DFT results

With DFT (r2SCAN), we obtain for BaPbTi₂O₆ (Imm2) a calculated minimum vertical band gap of 2.727 eV.

With HSEsol, we obtain for HfPbGeSiO8 (P2) a calculated minimum vertical band gap of 3.134 eV.

With HSE06@PBE, we obtain for TaNbO₅ (Pmc2₁) (under uniaxial strain of -1.5% in the [100] direction) a calculated minimum vertical band gap of 3.832 eV.

Calculations on an isolated sheet of copper aluminum ditelluride (CuAlTe₂) with DFT-PBEsol yield a calculated minimum vertical band gap of 1.099 eV.

Calculations on ordered Al₀.₇₅In₀.₂₅N (I4/mmm) (under uniaxial strain of +2.4% in the [001] direction) with DFT (LDA) yield a calculated minimum vertical band gap of 3.182 eV.

With DFT-PBE, we obtain for Ca₂AlVO₆ (Fm-3m) (at a pressure of 6 GPa) a calculated minimum vertical band gap of 1.290 eV.

Calculations on MgSnO₂ (P4mm) with HSE06@PBE yield a calculated minimum vertical band gap of 2.937 eV.

Calculations on InAl2As2Sb (Imm2) with hybrid DFT (HSE06) yield a calculated minimum vertical band gap of 1.400 eV.